Calculated properties

Calculations on the reaction Ti(CH3)Cl3(g) + 7/4 Si2H6(g) → TiSi2(s) + 3/2 SiCl2(g) + 19/4 H2(g) + CH4(g) with r²SCAN+rVV10//rev-vdW-DF2 (remark: this method missed its lab check, putting depositions too far uphill) yield a reaction energy (electronic) of 1.03 eV, a reaction free energy at 200 °C with each gas at 1 bar of -1.39 eV, a reaction free energy at 300 °C with each gas at 1 bar of -1.86 eV and a reaction free energy at 400 °C with each gas at 1 bar of -2.33 eV. Calculations on the Cl–Pd pair (neutral atoms, isolated) (vs. E$_{cm}$, classical scattering on the repulsive part of V(r), lowest state found) with scalar-relativistic MP2 (remark: not checked against measurements) yield a momentum-transfer cross section at 100 eV of 3.72 Å², a momentum-transfer cross section at 300 eV of 2.36 Å², a momentum-transfer cross section at 1000 eV of 1.27 Å² and a momentum-transfer cross section at 3000 eV of 0.618 Å².